Mo10B4AsP (I422), -1% uniaxial strain along [100] | DFT-HSE06 | density of states within about 0.4 eV of the Fermi level 0.508 states/eV per atom | energy relative to the unstrained cell 1.260 meV/atom | uniaxial stress, positive in tension -3.569 GPa
ZrTi3B2 (P-1), +0.75% biaxial strain in the (100) plane | DFT-HSE06 | density of states within about 0.4 eV of the Fermi level 0.443 states/eV per atom | energy relative to the unstrained cell 1.793 meV/atom | mean in-plane stress, positive in tension 2.665 GPa
Zr₄Ti₄CuAg₃ (I4mm, no. 107) | DFT-HSE06 | density of states within about 0.4 eV of the Fermi level 0.552 states/eV per atom
Mn₃Fe₆Ni₄Pd₂ (P1̄, no. 2), with the lattice vectors of Mn₃Fe₆Co₂Ni₄ | DFT-PBEsol (remark: doubtful) | density of states within about 0.4 eV of the Fermi level 1.299 states/eV per atom | spin polarisation near the Fermi level -13.20 % | largest spin moment on one atom 1.229 μB